compound & symmetry & case & method & remark & electronic density of states near the Fermi level (within about 0.4 eV) [states/eV per atom] \\
\hline
CuZnO$_2$ & P3m1 & Y at the Cu position, with 25% yttrium & PBE+SOC & doubtful & 0.500 \\